First-principles data

PBEsol ΔSCF on r2SCAN+rVV10 geometries run on bare monoclinic ZrO2(-111), surface Zr atom (bonded to 6 O, and to Cl of the adsorbate; 1.0 Å below the adsorbate-free surface's top heavy atom; one of 2 alike) beside intact adsorbed MoO2Cl2, coverage 0.75 per nm² (remark: its lab check passed, but had no case like this; at best metastable, as a reacted form is lower; less sure for a transition metal in a compound) finished: core-level Zr 3d5/2 binding-energy shift (relative to the substrate's own line) = 0.03 eV